At the SevenNet-0 (machine-learned potential) level, Hf2RuNiBi2 (space group I-42d) shows an elastic stiffness constant C44 of 17.97 GPa, a Hill-averaged Poisson ratio of 0.412, a longitudinal sound speed in the polycrystalline material of 3.594 km/s, a polycrystalline transverse sound velocity of 1.388 km/s and a Debye temperature derived from elastic moduli of 168.9 K.
According to MACE-MPA-0 (machine-learned potential), MoPd₂Cu (space group Fmmm, #69) has an elastic stiffness constant C44 of 100.7 GPa, a highest Γ-point phonon frequency of the simulation cell of 204.4 cm^-1, a Hill-averaged Poisson ratio of 0.312, a longitudinal sound speed in the polycrystalline material of 5.270 km/s, a polycrystalline transverse sound velocity of 2.753 km/s and a Debye temperature derived from elastic moduli of 376.2 K.
According to PET-MAD-S 1.6 (machine-learned potential), In₄Al₂P₃As₃ (space group P3m1, #156) has an elastic stiffness constant C44 of 26.85 GPa, a Hill-averaged Poisson ratio of 0.288, a calculated Vickers hardness (empirical relation) of 4.835 GPa, a longitudinal sound speed in the polycrystalline material of 4.856 km/s, a polycrystalline transverse sound velocity of 2.649 km/s and a Debye temperature derived from elastic moduli of 300.0 K.
According to EAM (force field), CoPtNi₆ (space group P6̄m2, #187) has an elastic stiffness constant C44 of 58.77 GPa, a Hill-averaged Poisson ratio of 0.333, a longitudinal sound speed in the polycrystalline material of 4.999 km/s, a polycrystalline transverse sound velocity of 2.499 km/s and a Debye temperature derived from elastic moduli of 373.8 K.